Calculated properties

At the HSE06 level, the carbon-germanium pair (C$_{O}$–Ge$_{Ga}$) in β-Ga$_{2}$O$_{3}$ (space group C2/m, #12) (charge 0, spin 1/2, on the Ga site with 4 O at a mean 1.84 Å and the O site with 3 Ga at a mean 1.87 Å, about C1 symmetry, nucleus: O with 3 Ga at 1.85 to 1.94 Å, 2.96 Å from the atom with the most spin) shows a principal ¹⁷O hyperfine value (smallest in size) of -6.83 MHz, a principal ¹⁷O hyperfine value (middle in size) of -6.86 MHz, a principal ¹⁷O hyperfine value (largest in size) of -20.6 MHz and a core-polarization part of the isotropic ¹⁷O hyperfine coupling of 3.58 MHz.
According to HSE06, Re on Al's site in alpha-Al2O3 (space group R-3c) (charge +2, spin 1, about C1 symmetry, nucleus: O with 1 Re at 1.88 Å and 3 Al at 1.89 to 2.12 Å, 1.88 Å from the atom with the most spin) has a principal ¹⁷O hyperfine value (smallest in size) of 4.80 MHz, a principal ¹⁷O hyperfine value (middle in size) of 6.06 MHz, a principal ¹⁷O hyperfine value (largest in size) of -12.9 MHz and a core-polarization part of the isotropic ¹⁷O hyperfine coupling of 3.44 MHz.